DFT results

α-quartz SiO2(10-10) with 7.6 vicinal silanols per nm², etch step (*O)3Si(OH) + HF(g) + NH3(g) → (*O)2SiF(OH) + *OH + NH3(g) (HF breaking the Si-O back bond, with NH3 as the proton's relay), 1.31 nm² supercell
functional: HSE06-D3(BJ)//r2SCAN+rVV10 with a ωB97M-V cluster correction
remark: not checked against measurements
co-adsorption energy of both molecules before reaction (negative if bound): -1.21 eV
reaction energy (from the separated reactants to the separated products): 0.47 eV
reaction energy (from the separated reactants to the adsorbed products, before desorption): -0.02 eV

mono-H-terminated Si(111), one H per top-layer Si, etch step (*Si)SiH2(OH) + HF(g) + H2O(g) → *SiH + H2O(g) + SiH2F(OH)(g) (HF breaking the last Si-Si back bond, with H2O as the proton's relay), surface unit cell of 1.15 nm²
functional: rev-vdW-DF2//r2SCAN+rVV10
remark: not checked against measurements
co-adsorption energy of both molecules before reaction (negative if bound): -0.90 eV
reaction energy (from the separated reactants to the separated products): -1.18 eV
reaction energy (from the separated reactants to the adsorbed products, before desorption): -1.55 eV
desorption energy of both gaseous products: 0.37 eV

Si0.5Ge0.5(100)-(2×1), with one H on each dimer atom, etch step (*Ge)2(*SiH)Ge(OH) + H2O(g) + H2O(g) → (*Ge)2Ge(OH)2 + *SiH2 + H2O(g) (H2O breaking the Ge-Si dimer bond, with a second H2O as the proton's relay), surface unit cell of 1.22 nm²
functional: HSE06-D3(BJ)//r2SCAN+rVV10
remark: not checked against measurements; one random arrangement of the alloy
co-adsorption energy of both molecules before reaction (negative if bound): -0.84 eV
reaction energy (from the separated reactants to the separated products): -0.27 eV
reaction energy (from the separated reactants to the adsorbed products, before desorption): -0.50 eV
desorption energy of the gaseous product: 0.23 eV

β-Si3N4(0001) with 6.0 × 10^14 cm⁻² NH2 and 6.0 × 10^14 cm⁻² NH, etch step (*N)2(*NH)Si(NH2) + HF(g) + NH3(g) → (*N)(*NH)SiF(NH2) + *NH + NH3(g) (HF breaking the Si-N back bond (to *N), with NH3 as the proton's relay), surface unit cell of 1.50 nm²
functional: ωB97M-V//r2SCAN+rVV10 with a CCSD(T) cluster correction
remark: not checked against measurements
co-adsorption energy of both molecules before reaction (negative if bound): -1.02 eV